Calculated properties

harmonic transition-state theory on r2SCAN+rVV10//rev-vdW-DF2 predicts that the elementary step SiF(ads) + H(ads) → HF(ads) + Si(ads) on Ir(211) (remark: the same calculation in rev-vdW-DF2 missed its lab check on barriers) has a log10 of the forward rate constant in s⁻¹ (200 °C, per site at unit coverages) of -13.3, a log10 of the forward rate constant in s⁻¹ (300 °C, per site at unit coverages) of -8.5, a log10 of the forward rate constant in s⁻¹ (400 °C, per site at unit coverages) of -5.2 and a log10 of the backward rate constant in s⁻¹ (300 °C, per site at unit coverages) of 10.8. harmonic transition-state theory on RPBE//rev-vdW-DF2 gives the decomposition of surface-bound SiH2(CH3)2 to surface-bound SiH(CH3)2 and hydrogen adatom on Mo(110) (remark: it probably has a faster way to split) a log10 of the forward rate constant in s⁻¹ (200 °C) of 12.7, a log10 of the forward rate constant in s⁻¹ (300 °C) of 12.7, a log10 of the forward rate constant in s⁻¹ (400 °C) of 12.7, a log10 of the backward rate constant in s⁻¹ (300 °C, per site at unit coverages) of 10.4 and a log10 of the reaction probability per collision from the gas (300 °C) of 0.0. harmonic transition-state theory on rev-vdW-DF2 gives the elementary step MoF5* + * → MoF4* + F* on tetragonal MoSi2(112) with Si termination (remark: this method missed its lab check on barriers; further bonds break past the saddle) a log10 of the forward rate constant in s⁻¹ (200 °C) of 10.9, a log10 of the forward rate constant in s⁻¹ (300 °C) of 11.2, a log10 of the forward rate constant in s⁻¹ (400 °C) of 11.4, a log10 of the backward rate constant in s⁻¹ (300 °C, per site at unit coverages) of 2.3 and a log10 of the reaction probability per collision from the gas (300 °C) of 0.0. harmonic transition-state theory on r2SCAN+rVV10//rev-vdW-DF2 predicts that the reaction Ru(CH3C(CH)C(CH2)CH3)(CO)3* → Ru(CO)3* + CH3C(CH)C(CH2)CH3* on Ru/Si-terminated CsCl-type RuSi(110) (remark: the same calculation in rev-vdW-DF2 missed its lab check on barriers; the barrier may be too low, as DFT didn't follow the whole path) has a log10 of the forward rate constant in s⁻¹ (200 °C) of 7.5, a log10 of the forward rate constant in s⁻¹ (300 °C) of 8.5, a log10 of the forward rate constant in s⁻¹ (400 °C) of 9.1 and a log10 of the backward rate constant in s⁻¹ (300 °C, per site at unit coverages) of 5.1. harmonic transition-state theory on rev-vdW-DF2 gives cyclo[CCH2CH2CHCHCH2CH2CH](ads) + O(ads) → cyclo[CCCH2CH2CHCHCH2CH2](ads) + OH(ads) on Ru(0001) (remark: this method missed its lab check on barriers) a log10 of the forward rate constant in s⁻¹ (200 °C, per site at unit coverages) of 2.2, a log10 of the forward rate constant in s⁻¹ (300 °C, per site at unit coverages) of 4.2, a log10 of the forward rate constant in s⁻¹ (400 °C, per site at unit coverages) of 5.5 and a log10 of the backward rate constant in s⁻¹ (300 °C, per site at unit coverages) of 5.2. harmonic transition-state theory on r2SCAN+rVV10//rev-vdW-DF2 gives the reaction chd* → cyclo[CH2CHCHCHCHCH]* + H* on Co(0001) (chd: 1,3-cyclohexadiene) (remark: the same calculation in rev-vdW-DF2 missed its lab check on barriers) a log10 of the forward rate constant in s⁻¹ (200 °C) of 13.0, a log10 of the forward rate constant in s⁻¹ (300 °C) of 13.0, a log10 of the forward rate constant in s⁻¹ (400 °C) of 13.0, a log10 of the backward rate constant in s⁻¹ (300 °C, per site at unit coverages) of 7.3 and a log10 of the reaction probability per collision from the gas (300 °C) of 0.0. harmonic transition-state theory on r2SCAN+rVV10//rev-vdW-DF2 predicts that CH3CHCH(ads) → CH3CCH(ads) + H(ads) on CoSi2(110) with mixed Co/Si termination (remark: the same calculation in rev-vdW-DF2 missed its lab check on barriers) has a log10 of the forward rate constant in s⁻¹ (200 °C) of 6.5, a log10 of the forward rate constant in s⁻¹ (300 °C) of 7.5, a log10 of the forward rate constant in s⁻¹ (400 °C) of 8.3 and a log10 of the backward rate constant in s⁻¹ (300 °C, per site at unit coverages) of 6.2. harmonic transition-state theory on RPBE//rev-vdW-DF2 predicts that N(CH3)2 loss from surface-bound Al(N(CH3)2), with both fragments remaining adsorbed, on Al/Rh-terminated RhAl(110) has a log10 of the forward rate constant in s⁻¹ (200 °C) of -6.8, a log10 of the forward rate constant in s⁻¹ (300 °C) of -3.7, a log10 of the forward rate constant in s⁻¹ (400 °C) of -1.4 and a log10 of the backward rate constant in s⁻¹ (300 °C, per site at unit coverages) of 10.3. harmonic transition-state theory on rev-vdW-DF2 predicts that the reaction TiI4* + SiI3* → TiI3* + SiI4* on Si-terminated C54-TiSi2(111) (remark: this method missed its lab check on barriers; close to its periodic image, so may depend on the cell's size) has a log10 of the forward rate constant in s⁻¹ (200 °C, per site at unit coverages) of 4.0, a log10 of the forward rate constant in s⁻¹ (300 °C, per site at unit coverages) of 5.5, a log10 of the forward rate constant in s⁻¹ (400 °C, per site at unit coverages) of 6.6 and a log10 of the backward rate constant in s⁻¹ (300 °C, per site at unit coverages) of 10.8. harmonic transition-state theory on optB88-vdW//rev-vdW-DF2 gives CH3CH(CH2)NC(CH3)NCH(CH3)CH3(ads) → CH3CH(CH)NC(CH3)NCH(CH3)CH3(ads) + H(ads) on CoAl(110) with mixed Al/Co termination (remark: the same calculation in rev-vdW-DF2 missed its lab check on barriers; the program warned about an electronic state) a log10 of the forward rate constant in s⁻¹ (200 °C) of 9.9, a log10 of the forward rate constant in s⁻¹ (300 °C) of 10.5, a log10 of the forward rate constant in s⁻¹ (400 °C) of 10.9 and a log10 of the backward rate constant in s⁻¹ (300 °C, per site at unit coverages) of 7.8. harmonic transition-state theory on r2SCAN+rVV10//rev-vdW-DF2 gives the decomposition RhF* → Rh* + F* on the Si-terminated RhSi(011) slab (MnP prototype, axes b < a < c) (remark: the same calculation in rev-vdW-DF2 missed its lab check on barriers; a bond is so stretched that an adsorbate may be little more than its pieces) a log10 of the forward rate constant in s⁻¹ (200 °C) of 9.4, a log10 of the forward rate constant in s⁻¹ (300 °C) of 9.9 and a log10 of the forward rate constant in s⁻¹ (400 °C) of 10.3. harmonic transition-state theory on r2SCAN+rVV10//rev-vdW-DF2 predicts that Ta(NH2)Cl(ads) → TaCl(ads) + NH2(ads) on ε-TaN(10-11) (N termination) (remark: the same calculation in rev-vdW-DF2 missed its lab check on barriers) has a log10 of the forward rate constant in s⁻¹ (200 °C) of 5.7, a log10 of the forward rate constant in s⁻¹ (300 °C) of 7.0, a log10 of the forward rate constant in s⁻¹ (400 °C) of 7.9 and a log10 of the backward rate constant in s⁻¹ (300 °C, per site at unit coverages) of 6.5. harmonic transition-state theory on rev-vdW-DF2 gives the reaction Zr(Cp)* + H* → Zr* + CpH* on Si-terminated ZrSi2(021) (axes c < a < b) (remark: this method missed its lab check on barriers; only an estimate, as no saddle converged) a log10 of the forward rate constant in s⁻¹ (200 °C, per site at unit coverages) of -25.1, a log10 of the forward rate constant in s⁻¹ (300 °C, per site at unit coverages) of -18.4, a log10 of the forward rate constant in s⁻¹ (400 °C, per site at unit coverages) of -13.8 and a log10 of the backward rate constant in s⁻¹ (300 °C, per site at unit coverages) of 0.2.